First-principles data

## gaseous Ni(CO)3(SMe2), name: tricarbonyl(dimethyl sulfide)nickel
G0W0@ωB97X-D3(BJ)//ωB97X-D3(BJ) results
remark: not checked against measurements
binding energy of occupied level 1 (counted from the highest, with levels of like energy grouped): 7.6 eV
binding energy of occupied level 2 (counted from the highest, with levels of like energy grouped): 7.7 eV
binding energy of occupied level 3 (counted from the highest, with levels of like energy grouped): 8.5 eV
binding energy of occupied level 4 (counted from the highest, with levels of like energy grouped): 8.6 eV
binding energy of occupied level 5 (counted from the highest, with levels of like energy grouped): 10.0 eV
binding energy of occupied level 6 (counted from the highest, with levels of like energy grouped): 12.3 eV

## HfZrO4 (Pc), Al on Zr's site next to N on O's site, polar orthorhombic phase, Hf and Zr in alternate (001) planes, charge +1, spin 1/2, on the O site with 1 Hf and 2 Zr at a mean 2.11 Å, about C1 symmetry, nucleus: Hf with 7 O at 2.05 to 2.27 Å, 3.06 Å from the atom with the most spin
r²SCAN on HSE06 geometries results
remark: the isotropic part lacks core polarization
isotropic ¹⁷⁷Hf hyperfine coupling a: 29.3 MHz
axial ¹⁷⁷Hf hyperfine coupling b (A∥ = a + 2b): 2.21 MHz